With HSEsol, we obtain for Al incorporated on the Si sublattice paired with Al incorporated on the Si sublattice in orthorhombic N₂OSi₂ in Cmc2₁ (in its lowest form at each charge) (remark: the supercell may bias an open shell's anisotropy; not checked against measurements) a slope of the formation energy with tensile biaxial strain in the (001) plane (charge +1, Fermi level at the valence band top) of -122 meV/% and a slope of the formation energy with tensile strain under uniaxial stress along [100] (charge +1, Fermi level at the valence band top) of -68 meV/%. With r²SCAN, we obtain for vanadium incorporated on the Al sublattice in α-Al₂O₃ in R3̄c (in its lowest form at each charge) (remark: the supercell may bias an open shell's anisotropy; not checked against measurements) a slope of the formation energy with tensile biaxial strain in the (001) plane (charge +1, Fermi level at the valence band top) of 5 meV/%, a slope of the formation energy with tensile strain under uniaxial stress along [100] (charge +1, Fermi level at the valence band top, minimum over orientations) of -13 meV/% and a slope of the formation energy with tensile strain under uniaxial stress along [100] (charge +1, Fermi level at the valence band top, maximum over orientations) of 21 meV/%.